Computed values

Task: estimate the PET-OMAD-S (machine-learned potential) result for Sb3AlPAs3 in Pm.
Answer: incompressibility 49 GPa

Task: estimate the PBE+D3 result for cubic gallium(III) antimonide (-1.6% axial strain in the [001] direction).
Answer: volume 29.2 Å^3/atom

Task: estimate the PBE result for Sc3InN4 in C2/m.
Answer: volume 11.9 Å^3/atom

Task: estimate the PBEsol result for Y2AlP3 in P-6m2.
Answer: ρ_calc 4.032 g cm⁻³, mean nearest-neighbour (NN) spacing 2.709 Å, unit-cell parameter a 3.797 Å, length of lattice vector c 9.821 Å and mean distance d_avg of the 6 nearest atoms from the Al site 2.629 Å